Calculations on Ba2ReH7 [#8] (biaxial ε∥ = +0.8%, (001) plane) with HSE06 hybrid DFT yield a theoretical band gap of 2.46 eV.